Simulation summary

MACE-MPA-0 (machine-learned potential) gives SnGe2O6 (C222) a lowest zone-centre optic mode frequency (negative when imaginary) of -99.37 cm^-1.
HSE06@PBE predicts that monoclinic AlInGa6P2As6 (Cm, No. 8) has a computed band gap of 1.50 eV.
LDA gives MgMnAs2 (R3m) a volume of 21.7 Å³/atom.
HSE06@PBE predicts that rhombohedral perovskite lanthanum aluminium oxide (+2.4% [1-100] uniaxial strain) has a computed band gap of 5.29 eV. As measured, unstrained LaAlO3 (perovskite, R-3c) has a band gap of 5.6 eV.
PBEsol predicts that rock-salt LaN (Fm-3m) has a formation enthalpy of -1.62 eV per atom. As measured, it has a formation enthalpy of -299.4 kJ/mol (298 K).
PBEsol gives HfZrMo4N6 (P312) a volume of 10.4 Å³/atom.
SevenNet-l3i5 (machine-learned potential) predicts that orthorhombic SrPbTi2O6 (Pmm2, No. 25) (+2.4% [010] uniaxial strain) has a volume of 13.9 Å³/atom.
PBEsol gives TaNbIn2Se4 (P-6m2) (at 3 GPa) a volume of 21.8 Å³/atom.
LDA gives SrScSn2Si2 (Amm2) (-0.5% biaxial strain in the (001) plane) a mean density of states in a window of roughly ±0.2 eV centred on E_F of 0.435 states/eV per atom and a ⟨σ_∥⟩ (tension positive) of -0.551 GPa.
optB86b-vdW gives monoclinic Mn3Fe3Ga2 (C2/m, No. 12) (remark: doubtful: it includes the strain energy of another functional's geometry) a formation enthalpy of -0.06 eV per atom.
PBEsol predicts that tetragonal SrCu2S2 (I4/mmm, No. 139) has an elastic Debye temperature θ_D of 307.7 K.
PET-MAD-S 1.6 (machine-learned potential) gives trigonal Mg6S2Se3Te (P3m1, No. 156) a single-crystal elastic constant C44 of 15.57 GPa, a Poisson's ratio ν_H in the Hill approximation of 0.337, a polycrystalline P-wave velocity of 4.841 km s⁻¹, a transverse acoustic velocity v_T in polycrystalline form of 2.401 km s⁻¹ and an elastic Debye temperature θ_D of 270.2 K.
LDA gives ScCu2GaO4 (P-3m1) a volume of 11.4 Å³/atom.
MACE-MPA-0 (machine-learned potential) gives InAlSb2 (R3m) (at 1 GPa) (remark: without LO-TO splitting) a highest-frequency Γ mode without LO–TO splitting of 298 cm^-1.
SevenNet-0 (machine-learned potential) predicts that orthorhombic Pb2ZrNbO6 (Pmm2, No. 25) has a lowest zone-centre optic mode frequency (negative when imaginary) of -75.75 cm^-1.
PET-MAD-S 1.6 (machine-learned potential) predicts that tetragonal ordered Cd0.5Zn0.5O (P-4m2, No. 115) has a lowest zone-centre optic mode frequency (negative when imaginary) of 101.4 cm^-1.
r2SCAN gives orthorhombic CoAgSn8 (C222, No. 21) a volume of 23.8 Å³/atom.
GW (G0W0@PBE) gives cubic caesium tin bromide (+2.4% (001) biaxial strain) a computed minimum direct energy gap of 1.110 eV.
LDA gives a sheet of MoTe2 (+1% biaxial strain in its plane) a lowest zone-centre optic mode frequency (negative when imaginary) of 119.3 cm^-1.
r2SCAN+SOC gives Pt2CuAl6 (I4/mmm) (+1.5% biaxial strain in the (001) plane, other dimensions held) a mean density of states in a window of roughly ±0.2 eV centred on E_F of 0.354 states/eV per atom, a total energy per atom referenced to zero strain of 6.429 meV/atom and a ⟨σ_∥⟩ (tension positive) of 3.928 GPa.
PET-OMat-S (machine-learned potential) predicts that trigonal TaWSe2Te2 (P3m1, No. 156) (remark: doubtful: it includes the strain energy of another functional's geometry) has a formation enthalpy of -0.39 eV per atom.
LDA gives tetragonal ordered AlP0.5As0.5 (P-4m2, No. 115) (in the unit cell of Ga2PAs) (remark: doubtful) an electron effective mass m* of 0.32 m0.
PBE gives cubic ordered Hf0.25Ti0.75C (P-43m, No. 215) a volume of 13.9 Å³/atom.
PBE gives trigonal ordered CdSe0.5Te0.5 (P3m1, No. 156) (+3% (0001) biaxial strain) a total energy per atom referenced to zero strain of 11.93 meV/atom and a ⟨σ_∥⟩ (tension positive) of 1.954 GPa.
PET-MAD-S 1.6 (machine-learned potential) gives orthorhombic ordered Mg0.5Zn0.5O (Pmn21, No. 31) (at 10 gigapascals) a volume of 11.0 Å³/atom.
r2SCAN predicts that orthorhombic Ti2VWSi8 (C222, No. 21) (-3% (001) biaxial strain) has a mean density of states in a window of roughly ±0.4 eV centred on E_F of 0.324 states/eV per atom and a ⟨σ_∥⟩ (tension positive) of -15.00 GPa.
PBE predicts that tetragonal Al3As2Sb (I-4m2, No. 119) (-1.5% [001] uniaxial strain) has a hole effective mass (harmonic mean over directions) of 0.202 m0, a total energy per atom referenced to zero strain of 1.159 meV/atom and a uniaxial tensile stress (negative in compression) of -0.925 GPa.
CHGNet 0.3.0 (machine-learned potential) gives tetragonal Ba2BiNbO6 (P4/mmm, No. 123) (remark: without LO-TO splitting) a highest-frequency Γ mode without LO–TO splitting of 695 cm^-1.
PBE gives MgHgF3 (Pm-3m) a volume of 13.7 Å³/atom.
PET-OMAD-S (machine-learned potential) gives Sr2CdGaBi4 (I-4m2) a lowest zone-centre optic mode frequency (negative when imaginary) of 31.97 cm^-1.
PBEsol predicts that rhombohedral Al2CS (R3m, No. 160) (-2.4% (0001) biaxial strain) has a total energy per atom referenced to zero strain of 16.12 meV/atom and a ⟨σ_∥⟩ (tension positive) of -7.274 GPa.
PBE+D3(BJ) predicts that orthorhombic TiF2Br2 (Cmmm, No. 65) (+2% (010) biaxial strain) has a computed band gap of 0.65 eV.